* GdTeF [P4/nmm]: SevenNet-l3i5+D3(BJ) (machine-learned potential) (remark: without LO-TO splitting) highest phonon wavenumber at q = 0 (without LO–TO splitting) 233 1/cm
* GeBiTe3 [R-3], same cell size and shape as SiBiTe3: rVV10 (remark: without LO-TO splitting) highest phonon wavenumber at q = 0 (without LO–TO splitting) 264 1/cm
* Nb2Se5 [C2/m]: MACE-MPA-0 (machine-learned potential) (remark: doubtful: it relaxed to a cell whose proportions differ from the given one's by over 8%; without LO-TO splitting) highest phonon wavenumber at q = 0 (without LO–TO splitting) 249 1/cm
* TaNb2CN2 [Cm]: PBEsol (remark: without LO-TO splitting) highest phonon wavenumber at q = 0 (without LO–TO splitting) 659 1/cm
* In2GaNAs2 [Imm2]: PBEsol (remark: without LO-TO splitting) highest phonon wavenumber at q = 0 (without LO–TO splitting) 494 1/cm
* LiAg2Si [Fm-3m], on the lattice of LiCu2Si: PBEsol (remark: without LO-TO splitting) highest phonon wavenumber at q = 0 (without LO–TO splitting) 513 1/cm
* NaBiF4 (sodium bismuth fluoride) [I41/amd]: SevenNet-l3i5 (machine-learned potential) (remark: without LO-TO splitting) highest phonon wavenumber at q = 0 (without LO–TO splitting) 403 1/cm
* TaSi7C2Ge6 [Imm2]: r2SCAN (remark: without LO-TO splitting) highest phonon wavenumber at q = 0 (without LO–TO splitting) 626 1/cm
* LaYCo [Immm], at a pressure of 6 GPa: PET-OMat-S (machine-learned potential) (remark: without LO-TO splitting) highest phonon wavenumber at q = 0 (without LO–TO splitting) 197 1/cm
* Pd2CuSn [I4/mmm], ε_biax = -4.5% in the (010) plane: HSE06 (remark: without LO-TO splitting) highest phonon wavenumber at q = 0 (without LO–TO splitting) 213 1/cm
* MgLa2HfO6 [R-3], same cell size and shape as MgLa2GeO6: r2SCAN+D3(BJ) (remark: without LO-TO splitting) highest phonon wavenumber at q = 0 (without LO–TO splitting) 840 1/cm
* HfInSe2 [R-3m]: SevenNet-l3i5 (machine-learned potential) (remark: without LO-TO splitting) highest phonon wavenumber at q = 0 (without LO–TO splitting) 238 1/cm